Simulation summary

## Lu on W's site in free-standing monolayer 2H-WS2
rev-vdW-DF2 results
remark: a further charge may be stable
most stable charge with Fermi level in mid gap: -1 e